DFT results

Q: What does r²SCAN with hybrid band edges give for amorphous Ga0.6Zr0.4O1.7 on Si (remark: a learned potential made the glass; this method failed its lab check)?
A: The conduction band step from Si to Ga₀.₆Zr₀.₄O₁.₇ is -0.024 eV and the valence band step from Ga₀.₆Zr₀.₄O₁.₇ to Si is 4.195 eV.

Task: estimate the r²SCAN with HSE06 band edges result for Pd2Si on F-terminated diamond(111) (remark: this method failed its lab check).
Answer: n-type SBH 0.87 eV and p-type SBH 4.43 eV

Task: estimate the r²SCAN+rVV10 with HSE06 band edges result for ZrN(100) (Fm3̄m) deposited on AgLaOS(001) (P4/nmm) (remark: this method failed a lab check: a barrier's change between two metals on one substrate).
Answer: n-type SBH 0.29 eV and p-type SBH 2.11 eV

Task: estimate the r²SCAN+rVV10 with HSE06 band edges result for HfIr₃(110) (Pm3̄m) deposited on MgAl₂O₄(110) (Fd3̄m) (remark: this method failed a lab check: a barrier's change between two metals on one substrate).
Answer: n-type SBH 3.43 eV and p-type SBH 3.84 eV

Task: estimate the r²SCAN with HSE06 band edges result for Hf2Ga on AlGaSb2(110) (remark: this method failed its lab check).
Answer: n-type SBH 0.44 eV and p-type SBH 0.41 eV

Q: What does r²SCAN+rVV10 with HSE06 band edges give for antifluorite-structured Li₂O(110) with a Ni(111) overlayer?
A: The n-type SBH is 3.61 eV.

Task: estimate the r²SCAN+rVV10 with HSE06 band edges result for VNi₃(001) (I4/mmm) deposited on TiO₂(112) (I4₁/amd) (remark: this method failed a lab check: a barrier's change between two metals on one substrate).
Answer: n-type SBH 0.23 eV and p-type SBH 3.37 eV

Q: What does r²SCAN with HSE06 band edges give for the interface between PtGe and Ge(111)?
A: The n-type SBH is 0.65 eV and the p-type SBH is 0.00 eV.